Calculated properties

clean (110) facet of Mo, reaction C2H5* → C2H4 + H* at a full inhibitor layer of iodoethane (bound by EtI → C2H5* + I*; 2.6 per nm²), in-plane cell area 1.54 nm²
functional: r2SCAN+rVV10
Bader charge of the reacting H atom at the transition state: -0.22 e

aminated m-HfO₂(001) with 3.8 bridging NH₂/nm² and 3.8 bridging OH/nm², reaction O-H* + Ru(EtCp)2 → O-Ru(EtCp)* + EtCpH (Ru(EtCp)2 = bis(ethylcyclopentadienyl)ruthenium), in-plane cell area 1.06 nm²
functional: optB88-vdW//r2SCAN+rVV10
remark: r2SCAN+rVV10 missed its lab check on barriers; a higher saddle may lie on the way; crowded by its periodic images; the slab has a lower form
E_TS − E_IS, with the adsorbed state as initial state (IS): 2.25 eV
transition-state energy relative to the separated reactants: 1.12 eV

clean (0001) facet of Ru, reaction Hf(OtBu)4 → C16H35HfO4* + H* (by C-H scission; Hf(OtBu)4 = tetrakis(tert-butoxo)hafnium) at a full inhibitor layer of (dimethylamino)trimethylsilane (bound by SiMe3(NMe2) → SiC5H14N* + ½ H2; 1.9 per nm²), in-plane cell area 1.57 nm²
functional: optB88-vdW//r2SCAN+rVV10
remark: not checked against measurements; an unconfirmed saddle; the inhibitors move aside, over an unknown barrier
E_TS − E_IS, with the adsorbed state as initial state (IS): 1.31 eV

amorphous Si₃N₄ with surface densities of 4.3 NH₂ and 4.3 NH per nm², reaction [C6H5O]* + Ru(EtCp)2 → EtCp* + [C6H5O]Ru(EtCp) (Ru(EtCp)2 = bis(ethylcyclopentadienyl)ruthenium) at a full inhibitor layer of phenol (bound by phenol → C6H5O* + H*; 1.7 per nm²), in-plane cell area 1.16 nm²
functional: ωB97M-V//r2SCAN+rVV10
remark: not checked against measurements; from a constrained structure, not a true saddle; its edge-sharing tetrahedra may be unusually reactive; one patch of a glass that a learned potential made; the slab has a lower form
transition-state energy relative to the separated reactants: 4.76 eV
E_TS − E_IS, with the adsorbed state as initial state (IS): 5.96 eV

Ge(100)-(2×1) with two H per dimer, one on each dimer atom, reaction Si2H6 → SiH3* + SiH3*, in-plane cell area 1.28 nm²
functional: optB88-vdW//r2SCAN+rVV10
remark: r2SCAN+rVV10 missed its lab check on barriers; a lower path may exist
E_TS − E_IS, with the adsorbed state as initial state (IS): 2.35 eV
transition-state energy relative to the separated reactants: 1.89 eV

amorphous Al₂O₃ film surface with an areal OH density of 7.2/nm², reaction Mo(CO)6 → Mo(CO)5* + CO at a full inhibitor layer of trimethoxy(phenyl)silane (bound by SiPh(OMe)3 + H* → SiC8H11O2* + CH4O; 1.8 per nm²), less one molecule per cell,, in-plane cell area 1.11 nm²
functional: ωB97M-V//r2SCAN+rVV10
remark: not checked against measurements; one patch of a glass that a learned potential made; the slab has a lower form
transition-state energy relative to the separated reactants: 0.34 eV
E_TS − E_IS, with the adsorbed state as initial state (IS): 1.20 eV
reaction energy before product desorption, relative to the separated reactants: -0.31 eV
reaction energy between isolated reactants and isolated products: -0.25 eV

wurtzite-structure (B4) CoO(0001) with 5.7 bridging OH per nm², standing in for the native oxide of cobalt, reaction [C2H5O]* + Hf(NMe2)4 → NMe2* + [C2H5O]Hf(NMe2)3 (Hf(NMe2)4 = tetrakis(dimethylamido)hafnium) at a full inhibitor layer of ethanol (bound by EtOH + OH* → C2H5O* + H2O; 5.7 per nm²), in-plane cell area 1.40 nm²
functional: HSE06-D3(BJ)//r2SCAN+rVV10
remark: not checked against measurements; other bonds change too
reaction energy before product desorption, relative to the separated reactants: -0.24 eV
reaction energy between isolated reactants and isolated products: 0.38 eV

α-cristobalite SiO₂(101) slab terminated with OCH₃ at 4.9 groups/nm², reaction Mo(CO)6 → Mo(CO)5* + CO, cell footprint 1.63 nm², gas pressure set to 10 Pa
functional: transition-state theory on ωB97M-V//r2SCAN+rVV10
remark: r2SCAN+rVV10 missed its lab check on sticking probabilities; a lower, reacted state exists
log10(net TOF / s⁻¹) at 150 °C, without competing reactions: -9.7
log10(net TOF / s⁻¹) at 250 °C, without competing reactions: -7.9
log10(net TOF / s⁻¹) at 350 °C, without competing reactions: -6.7
log10(net TOF / s⁻¹) at 450 °C, without competing reactions: -5.7

hydroxylated rutile SnO2(110), with 4.7 terminal OH and 4.7 bridging OH per nm², reaction O-H* + RuO4 → O-RuO3(OH)*, 1.29 nm² cell, gas at 10 Pa
functional: transition-state theory on rev-vdW-DF2//r2SCAN+rVV10
remark: this method missed its lab check on sticking probabilities; includes a surface proton's move; sensitive to the slab's thickness; the product is barely a minimum
log10 k_r (reverse reaction, k_r in s⁻¹) at 250 °C: 12.6

clean (110) facet of W, tetrakis(dimethylamido)molybdenum adsorbed on a full inhibitor layer of butanethiol (bound by BuSH → C4H9S* + ½ H2; 6.1 per nm²), in-plane cell area 1.48 nm²
functional: rev-vdW-DF2//r2SCAN+rVV10
remark: not checked against measurements
adsorption energy of the intact molecule, negative when bound: -0.39 eV

hydroxylated wurtzite ZnO(0001) (5.6 bridging OH/nm²), MoCl5 adsorbed on a full inhibitor layer of aniline (bound by aniline + OH* → C6H6N* + H2O; 4.9 per nm²), in-plane cell area 1.44 nm²
functional: transition-state theory on HSE06-D3(BJ)//r2SCAN+rVV10
remark: not checked against measurements; the adsorbed precursor is ionized, so this holds only at about one per cell; the polar slab has an unscreened field; with estimated vibrations
Arrhenius activation energy for molecular desorption (400 °C): 0.82 eV
log10 k_des (k_des in s⁻¹) for desorption of the intact molecule at 250 °C: 8.6
log10 k_des (k_des in s⁻¹) for desorption of the intact molecule at 400 °C: 10.4
log10 k_des (k_des in s⁻¹) for desorption of the intact molecule at 550 °C: 11.5

clean (111) facet of Cu, reaction RuO4 → RuO3* + O* at a full inhibitor layer of butyltrihydroxysilane (bound by Si(nBu)(OH)3 → SiC4H11O3* + ½ H2; 5.4 per nm²), less one molecule per cell,, in-plane cell area 1.48 nm²
functional: rev-vdW-DF2//r2SCAN+rVV10
remark: not checked against measurements; the inhibitors move aside, over an unknown barrier; the reference layer relaxed to a lower form
reaction energy before product desorption, relative to the separated reactants: -0.90 eV